First-principles data

| Formula | Method | Remark | Result |
|---|---|---|---|
| one Nb atom on unsupported 1H-MoS₂ monolayer with three S columns removed around a single ring | HSE06+rVV10 on r²SCAN+rVV10 geometries | not checked against measurements; leaving the opening costs more | energy barrier for passing through the monolayer from the landing site 2.33 eV |
| one C atom on free-standing monolayer 1H-WSe₂ with a double Se vacancy spanning both faces at minimum separation | rev-vdW-DF2 on r²SCAN+rVV10 geometries | r2SCAN+rVV10 missed the one such barrier measured; bonds of the sheet break open; only between two bound sites, not for getting free; partly strain, at r2SCAN+rVV10's lattice constant | energy barrier for passing through the sheet from the landing site 0.35 eV |
| individual Cd atom on a free-standing 1H-WSe₂ membrane with a defect cut from its upper face by removing one W and three Se atoms bonded to it | RPBE on r²SCAN+rVV10 geometries | not checked against measurements; leaving the opening costs more | penetration barrier from above, relative to the landing site 0.45 eV; penetration barrier from below, relative to the landing site 0.27 eV |
| one Pb atom on free-standing monolayer 1H-MoTe2 with two Te vacancies, one in each face and as close as they can be | r²SCAN+rVV10 | not checked against measurements; leaving the opening costs more | energy barrier for passing through the monolayer from the landing site 1.11 eV |
| one Si atom on free-standing graphene with a 21.8° tilt boundary of pentagons and heptagons | r²SCAN+rVV10 | r2SCAN+rVV10 missed the one such barrier measured; bonds of the sheet break open; a lower site may be missing; the atom probably desorbs more easily than it passes | energy barrier for passing through the sheet from the landing site 4.02 eV |
| one Br atom on free-standing graphene with a 21.8° tilt boundary of pentagons and heptagons | r²SCAN+rVV10 | r2SCAN+rVV10 missed the one such barrier measured; bonds of the sheet break open; a lower site may be missing; the atom probably desorbs more easily than it passes | energy barrier for passing through the sheet from the landing site 10.72 eV |
| one Se atom on free-standing graphene with a divacancy rebuilt as three pentagons and three heptagons | HSE06-D3(BJ) on r²SCAN+rVV10 geometries | r2SCAN+rVV10 missed the one such barrier measured; bonds of the sheet break open; the atom probably desorbs more easily than it passes; partly strain, at r2SCAN+rVV10's lattice constant | energy barrier for passing through the sheet from the landing site 4.56 eV |
| one Si atom on free-standing monolayer 1H-MoS₂ with a double S vacancy spanning both faces at minimum separation | r²SCAN+rVV10 | r2SCAN+rVV10 missed the one such barrier measured; bonds of the sheet break open; only between two bound sites, not for getting free; assumes that the spin changes freely | energy barrier for passing through the sheet from the landing site 2.48 eV |
| individual K atom on a free-standing 1H-MoSe₂ membrane with a defect cut from its upper face by removing one Mo and three Se atoms bonded to it | r²SCAN+rVV10 | not checked against measurements | penetration barrier from above, relative to the landing site 2.58 eV; penetration barrier from below, relative to the landing site 2.56 eV |
| free-standing monolayer 1H-MoS₂ with one Nb_Mo substitutional defect and one adsorbed Ca atom | RPBE on r²SCAN+rVV10 geometries | not checked against measurements | energy barrier for passing through the monolayer from the landing site 7.97 eV |
| one Ga atom on free-standing monolayer h-BN with a 21.8° tilt boundary of pentagons and heptagons, with N-N bonds | RPBE on r²SCAN+rVV10 geometries | not checked against measurements | penetration barrier from above, relative to the landing site 2.50 eV; penetration barrier from below, relative to the landing site 2.50 eV |
| isolated Cr atom on suspended defect-free graphene, strained 2% biaxially in tension | RPBE on r²SCAN+rVV10 geometries | not checked against measurements; assumes that the spin changes freely | energy barrier for passing through the monolayer from the landing site 7.15 eV |
| V adatom on free-standing O-doped 1H-MoTe₂ monolayer (one upper-face Te replaced by O) | RPBE on r²SCAN+rVV10 geometries | not checked against measurements; a trap on the path costs more to leave; from below, a trap on the path costs more to leave | penetration barrier from above, relative to the landing site 1.22 eV; penetration barrier from below, relative to the landing site 0.70 eV |
| one Zr atom on unsupported monolayer 1H-MoS₂ with a 21.8° tilt boundary of pentagon-heptagon pairs, Mo-Mo bonded | HSE06+rVV10 on r²SCAN+rVV10 geometries | not checked against measurements; assumes that the spin changes freely; leaving the opening costs more | energy barrier for passing through the monolayer from the landing site 1.77 eV |